FeB-type HfSi (Pnma) by DFT-PBE → average DOS within approximately ±0.4 eV of the Fermi level 0.284 states/eV per atom
Ti3Ta3Ru4Cu2 (P-3m1), +2.4% biaxial strain in the (0001) plane, other dimensions held by DFT-r2SCAN (remark: doubtful: the average over energy may be far from the value at the Fermi level itself, and can even change the other way) → average DOS within approximately ±0.4 eV of the Fermi level 0.552 states/eV per atom
orthorhombic rhenium titanium molybdenum telluride ReTiMo2Te8 (Pmm2), +2.25% shear deformation between [100] and [010] by DFT-PBEsol → average DOS within approximately ±0.4 eV of the Fermi level 0.584 states/eV per atom
Si6C5Ge (Cm) by WC (remark: doubtful) → average DOS within approximately ±0.4 eV of the Fermi level 0.104 states/eV per atom
cubic PtS2 (platinum(IV) sulfide) (Pa-3) by optB88-vdW → average DOS within approximately ±0.4 eV of the Fermi level 0.713 states/eV per atom, GH 44.36 GPa, Young's modulus E in the Hill approximation 119.6 GPa, E − E_1T 250.1 meV atom⁻¹
Pd4GeSi (Pmmn), at 4 GPa by DFT-PBE → average DOS within approximately ±0.4 eV of the Fermi level 0.457 states/eV per atom
MnB2 (P6/mmm), +0.8% biaxial strain in the (0001) plane by DFT-PBEsol → average DOS within approximately ±0.4 eV of the Fermi level 0.256 states/eV per atom, largest on-site spin moment 2.130 Bohr magnetons, E(ε) − E(0) 1.875 meV atom⁻¹, mean in-plane stress (negative in compression) 5.181 GPa [observed: unstrained MnB2 (P6/mmm): ordered moment = 2.6 μB (for Mn, 77 K)]
rhombohedral IrCo intermetallic (R-3m), -0.8% (0001) biaxial strain by DFT-PBE → average DOS within approximately ±0.4 eV of the Fermi level 1.246 states/eV per atom, largest on-site spin moment 1.474 Bohr magnetons